Calculated properties

Within r2SCAN+rVV10, RuCp2 adsorbed on bare tetragonal W2N(001), of the β-Mo2N type (molecular adsorption, coverage 0.68 nm⁻²) (remark: partly dissociated, with a bond stretched by over 18%; the surface is metastable, as it has a lower form) is found to have a shortest bond from adsorbate Ru to surface W of 2.47 Å, a shortest bond from adsorbate C to surface W of 2.21 Å, a shortest bond from adsorbate Ru to surface N of 2.13 Å, a shortest bond from adsorbate H to surface W of 2.06 Å, a largest change in Ru-C bond length on adsorption of 1.906 Å and a largest change in C-C bond length on adsorption of 0.119 Å.